Calculated properties

In3PuCl6 in P21/c
functional: r2SCAN+U
E_form: -1.5 eV per atom

TlHgAsS₃ in Cmce
functional: HSE06
computed electronic band gap: 2.1 eV

K₅Mo₄O₁₄F in C2/c
functional: r²SCAN
E(VB) − E(VB−1): 0.00 eV

Pd₂Ag₄Au₃ in C2/m
functional: r²SCAN
incompressibility: 136 GPa